DFT results

formula; case; theory; remark; result
clean Ir(111); "C atom (bonded to H and 2 C, and to Ir of the surface; one of 5 alike) of intact adsorbed aniline, θ = 0.98 nm⁻²"; r2SCAN ΔSCF on r2SCAN+rVV10 geometries; its lab check passed, but had no case like this; C 1s core-level binding energy relative to EF (calibrated against one experimental peak) 284.39 eV
amorphous SiO2 with 4.1 Si-CH3 per nm²; "C atom (in a molecule with no bond to the surface; bonded to 3 H and O; one of 3 alike) of intact adsorbed SiPh(OMe)3, coverage 0.69 per nm²"; PBEsol ΔSCF on r2SCAN+rVV10 geometries; "its lab check passed, but had no case like this; one small patch, and a learned potential made the glass"; EB(C 1s) (adsorbate-free surface E_vac = 0, calibrated to one experimental line) 291.39 eV
clean Mo(110); "C atom (in CH2O; bonded to 2 H and O, and to 2 Mo of the surface) of the adsorbed product of the step OMe* → H2C=O* + H* (earlier: OMe is adsorbed alone), θ = 0.89 nm⁻²"; r2SCAN ΔSCF on r2SCAN+rVV10 geometries; the product may have lower forms; C 1s core-level binding energy relative to EF (calibrated against one experimental peak) 285.27 eV
amorphous Al2O3 surface at a coverage of 7.2 F atoms per nm²; "C atom (bonded to O and 2 C; one of 2 alike) of intact adsorbed acetylacetone (enol), θ = 0.90 nm⁻²"; PBEsol ΔSCF on r2SCAN+rVV10 geometries; "its lab check passed, but had no case like this; one small patch, and a learned potential made the glass; the surface is metastable, as it has a lower form; less sure, as electrons probably drifted into a level that the hole pulls down"; EB(C 1s) (adsorbate-free surface E_vac = 0, calibrated to one experimental line) 293.81 eV
hydroxylated anatase TiO2(001), with 4.7 terminal OH per nm²; "C atom (in C4H12N, which has no bond to the surface; bonded to 2 H, N and C) of reacted BuNH2 (turned into C4H12N (with H from the slab, with no bond to the surface)), coverage 0.78 per nm²"; HSE06 ΔSCF on r2SCAN+rVV10 geometries; "the real surface's full reconstruction is left out; other products may be lower"; EB(C 1s) (adsorbate-free surface E_vac = 0, calibrated to one experimental line) 292.30 eV
Ru(0001), with a quarter layer of O in hcp hollows (2×2); "C atom (bonded to F and 2 C, and to Ru of the surface; one of 2 alike) of intact adsorbed hexafluorobutadiene, coverage 0.99 per nm²"; PBEsol ΔSCF on r2SCAN+rVV10 geometries; "its lab check passed, but had no case like this; at best metastable, as a reacted form is lower; a bond of the surface opens"; C 1s core-level binding energy relative to EF (calibrated against one experimental peak) 286.14 eV
clean RuAl(110); "C atom (bonded to O and Co, and to 2 Ru and Al of the surface; one of 2 alike) of intact adsorbed Co(CO)3(NO), θ = 1.00 nm⁻²"; RPBE ΔSCF on r2SCAN+rVV10 geometries; "its lab check passed, but had no case like this; at best metastable, as a reacted form is lower"; C 1s core-level binding energy relative to EF (calibrated against one experimental peak) 285.32 eV
clean amorphous InGaZnO4 surface; "C atom (bonded to 2 H, C and In; one of 2 alike) of intact adsorbed InEt3, θ = 0.86 nm⁻²"; HSE06 ΔSCF on r2SCAN+rVV10 geometries; "its lab check passed, but had no case like this; one small patch, and a learned potential made the glass; at best metastable, as a reacted form is lower"; EB(C 1s) (adsorbate-free surface E_vac = 0, calibrated to one experimental line) 289.22 eV
Si(100)-(2×1) with one OH and one H coadsorbed on each dimer in a non-alternating arrangement along the row; "C atom (in C5H2F6O2; bonded to H and 2 C) of reacted hexafluoroacetylacetone (enol) (inserted into a surface Si-Si bond), θ = 0.85 nm⁻²"; HSE06 ΔSCF on r2SCAN+rVV10 geometries; "its lab check passed, but had no case like this; other products may be lower"; EB(C 1s) (adsorbate-free surface E_vac = 0, calibrated to one experimental line) 289.45 eV
bare C54-TiSi2(001); C atom (bonded to O and 2 C, and to Si of the surface) of intact adsorbed hexafluoroacetylacetone (enol), coverage 0.64 per nm²; RPBE ΔSCF on r2SCAN+rVV10 geometries; "its lab check passed, but had no case like this; the thin slab distorts; the surface is metastable, as it has a lower form"; C 1s core-level binding energy relative to EF (calibrated against one experimental peak) 286.75 eV
bare W(110); "C atom (in C4F3; bonded to F and C, and to 2 W of the surface) of reacted hexafluorobutadiene (split into 3 × F (on W) and C4F3 (on W)), coverage 0.88 per nm²"; RPBE ΔSCF on r2SCAN+rVV10 geometries; "its lab check passed, but had no case like this; other products may be lower"; C 1s core-level binding energy relative to EF (calibrated against one experimental peak) 285.28 eV
gaseous methoxo(methyl)bis(methylcyclopentadienyl)hafnium (Hf(MeCp)2Me(OMe)); C atom (bonded to 3 H and Hf), in the isolated-molecule limit; HSE06 ΔSCF on r2SCAN+rVV10 geometries; its lab check passed, but lacked some of these elements; "C 1s core ionization energy (vacuum-level reference, calibrated using one measured peak) 288.21 eV; C 1s XPS peak shift in binding energy, referenced to C with 4 bonded H neighbours in CH4 vapour -2.63 eV"
OH-terminated m-HfO2(-111) (terminal OH: 2.3 nm⁻², bridging OH: 2.3 nm⁻²); "C atom (in C7H9Ru; bonded to 2 H and 2 C) of the adsorbed product of the step O-H* + Ru(EtCp)2 → O-Ru(EtCp)* + EtCpH, θ = 0.76 nm⁻²"; HSE06 ΔSCF on r2SCAN+rVV10 geometries; "its lab check passed, but had no case like this; the product may have lower forms"; EB(C 1s) (adsorbate-free surface E_vac = 0, calibrated to one experimental line) 290.31 eV
bare Rh(111); "C atom (in C6H5CoO; bonded to H, 2 C and Co; one of 5 alike) of the adsorbed product of the step CoCp(CO)2 → Co(C5H5)(CO)* + CO*, coverage 1.01 per nm²"; r2SCAN ΔSCF on r2SCAN+rVV10 geometries; "its lab check passed, but had no case like this; the product may have lower forms; a charge-transfer final state, so the main line may lie higher"; C 1s core-level binding energy relative to EF (calibrated against one experimental peak) 284.26 eV